DFT results

formula & system & theory & remark & highest harmonic vibrational frequency of H [1/cm] & Bader charge on H [e] \\
\hline
an O vacancy holding one H in amorphous In-Ga oxide (In:Ga = 3:1) & charge -1, with H bonded to In at 1.87 Å, In at 2.18 Å, In at 2.19 Å, and 2.37 Å from the nearest O & DFT (r2SCAN) & a learned potential made the glass; this method's wavenumbers just missed their lab check & 1333 & -0.50 \\
interstitial H in loosely packed, low-density amorphous InGaZnO$_4$ (5.53 g/cm³) & charge -1, with H bonded to Zn at 1.63 Å, In at 1.98 Å, and 2.49 Å from the nearest O & DFT (r2SCAN) & a learned potential made the glass; this method's wavenumbers just missed their lab check & 1517 & -0.41 \\
H_i defect in amorphous In-Zn oxide, cation ratio In:Zn = 1:5 & charge -1, with H bonded to Zn at 1.66 Å, Zn at 1.68 Å, and 2.60 Å from the nearest O & DFT (r2SCAN) & a learned potential made the glass; this method's wavenumbers just missed their lab check & 1517 & -0.41 \\
interstitial H in amorphous In-Ga oxide (In:Ga = 2:1) & charge -1, with H bonded to In at 1.85 Å, In at 2.05 Å, In at 2.13 Å, and 2.39 Å from the nearest O & DFT (r2SCAN) & a learned potential made the glass; this method's wavenumbers just missed their lab check & 1470 & -0.47 \\